DFT results

Compound & Space group & System & Method & Remark & Result \\
\hline
(11-20) Al1 As1 In1 P1 surface & R3m & t$_{film}$ = 8.2 Å & PBE & - & ionization potential 5.3 eV \\
zincblende CdO & - & substitutional silver impurity at the cadmium site (AgCd), site fraction 1/16 & PET-OMat-S (machine-learned potential) & - & ΔE$_{sub}$ 2.8 eV \\
Al2 B2 P1 Sb3 & Fmm2 & - & LDA & doubtful: it includes the strain energy of another functional's geometry & mixing energy relative to AlBSb$_{2}$ and AlBP$_{2}$ in the P-4m2 structure 30.11 meV/atom \\
Mo3 S8 Sn1 & P-6m2 & neutral missing sulfur atom (VS) (site 1 of 4), 36-site supercell, all Δμ = 0 relative to the elemental phases & r2SCAN+D3(BJ) & - & formation energy E$_{f}$ 3.6 eV \\
half-Heusler YNiBi & F-43m & neutral yttrium interstitial ($\mathrm{Y_{i}}$), 24-site supercell, all Δμ = 0 relative to the elemental phases & PBEsol & - & formation energy E$_{f}$ 2.9 eV \\
ferroelectric orthorhombic HfO$_{2}$ & - & substitutional copper impurity at the hafnium site (CuHf), site fraction 1/8 & r²SCAN & - & total magnetization of the cell 1 Bohr magnetons; largest atomic spin magnetic moment 0.399 Bohr magnetons \\
C1 Mo1 N2 Ta2 & Pm & - & SCAN & - & DOS within ~0.4 eV of E$_{F}$ 0.123 states/eV per atom \\
C2 N3 Nb5 & Cm & substitutional titanium impurity at the niobium site (TiNb) (site 3 of 5), site fraction 1/15 & PBE & - & lattice parameter a 7.723 Å; lattice parameter b 2.996 Å; cell length c 10.03 Å; avg. dopant–NN distance (6 neighbors) 2.240 Å; volumetric strain based on volume per atom -0.523 % \\